Simulation summary

Compound & Space group & Case & Functional & Result \\
\hline
cubic Mg$_4$Rh$_7$As$_6$ & Im$\bar{3}$m & - & r2SCAN & magnetic moment 0.00 μB/atom \\
orthorhombic Ag$_2$SnTe$_2$Se & Cmc2$_1$ & - & Boltzmann equation in r2SCAN & share of the lattice thermal conductivity that is tunnelling between modes in r2SCAN at 300 K 13.49 %; ratio of the best direction's lattice thermal conductivity to the worst's at 300 K by the Boltzmann equation in r2SCAN 1.13; lattice thermal conductivity in its worst direction at 300 K by the Boltzmann equation in r2SCAN 0.61 W/(m K); mean width of the phonons, as a share of their frequency, in r2SCAN at 300 K 7.7 %; mean lattice thermal conductivity at 300 K by the Boltzmann equation in r2SCAN 0.64 W/(m K) \\
orthorhombic MgCoNi(011) & Imma & - & r2SCAN & work function 3.42 eV \\
monoclinic MgZn$_2$S$_3$ & Cc & - & r2SCAN & magnetic moment 0.00 μB/atom \\
half-Heusler TiPtGe & - & - & evGW0 from r2SCAN & least direct gap by evGW0 2.15 eV \\
Ti3Si & P42/n & (211) surface & PBEsol & surface energy 2.32 J/m2 \\
AgAl3As2Te2 & P-4m2 & - & r2SCAN+rVV10 & free path beyond which half of the heat is carried at 300 K by the Boltzmann equation in r2SCAN 15.3 nm; share of the heat-carrying phonons' scattering that is by four-phonon collisions at 300 K by the Boltzmann equation in r2SCAN 20.7 % \\
rhombohedral LiPd$_3$In$_4$ & R$\bar{3}$m & - & linear response in r2SCAN & electron-phonon coupling λ 0.55 \\
SiS & Pnma & - & HSE06 with spin-orbit coupling & excess of the least direct gap over the band gap by HSE06 with spin-orbit coupling 1.03 eV; narrowing of HSE06's band gap by spin-orbit coupling 0.00 eV \\
NiCo2S4 & Fd-3m & - & G₀W₀@r2SCAN & lifetime of electrons at 2 eV by G0W0 5.4 fs; inelastic mean free path of electrons at 2 eV by G0W0 1.5 nm; inelastic mean free path of electrons at 5 eV by G0W0 2.13 nm; lifetime of holes at 2 eV by G0W0 2.3 fs; inelastic mean free path of holes at 2 eV by G0W0 0.3 nm \\
monoclinic tantalum(IV) telluride & C2/m & - & r2SCAN+D4 & ratio of the second-greatest to the greatest of the three principal plasma energies 0.43; share of sunlight that a flat surface absorbs 57 % \\
CsCl-type ScAu(221) & - & - & r2SCAN & work function 3.40 eV \\
orthorhombic Zn$_3$SeS$_2$ & Fdd2 & - & r2SCAN+rVV10 & bulk modulus 76 GPa \\
hexagonal WRu$_3$(0001) & P$\bar{6}$m2 & - & r2SCAN & surface energy 2.43 J/m2 \\
SrIr4B4 & P42/n & (100) surface & r2SCAN & surface energy 1.51 J/m2 \\
trigonal ZrSeS & P3m1 & temperature: 300 & HSE06+D3 & lattice thermal conductivity along c at 300 K by the Boltzmann equation in HSE06 4.32 W/(m K) \\